AgPdY2 (P4/mmm), neutral Pd-on-Y antisite defect, 32-atom host supercell by WC → density of states within about 0.4 eV of the Fermi level 0.691 states/eV per atom
BiAuSr2 (110) (Fm-3m), 13.9-Å-thick slab by PET-OMAD-S (machine-learned potential) → surface energy 0.49 J/m2
HgBaKSb (110) (F-43m), 8.7-Å-thick slab by PET-OMat-S (machine-learned potential) → surface energy 0.30 J/m2
Zr8Sc, (001)-oriented slab, around 9 Å in thickness by DFT (PBEsol) → lattice constant a 9.531 Å, mean distance to the nearest neighbour 3.012 Å, height between the outermost atoms 6.793 Å
Bi2ScSbTe6 (Pm) by PET-OMAD-S+D3(BJ) (machine-learned potential) → formation energy -0.43 eV/atom
SnCd2O4 (Pbam), neutral interstitial Sn, relative to the pure elements, supercell of 28 atoms by r2SCAN meta-GGA (remark: doubtful) → formation energy 6.02 eV
Pb5S2Se2Te (Cm), neutral S-on-Se antisite (site 2 of 2), 30-atom cell, from the pure elements by DFT (PBEsol) → formation energy -0.01 eV
Co6Hf2B, (111)-oriented slab, roughly 9 angstroms thick, using the ordered phase's crystallographic axes by vdW-DF-cx → magnetic moment 0.36 μB/atom